- Y2TaNbO8 (space group C2), Br substituting for O (site 1 of 4), 1 in 16: DFT (PBEsol) total spin moment per cell 1 μB, max. atomic spin moment ms 0.270 μB
- tetragonal LiCaMg2 (space group #123): DFT (PBEsol) (remark: without LO-TO splitting) highest phonon wavenumber at q = 0 (without LO–TO splitting) 323 1/cm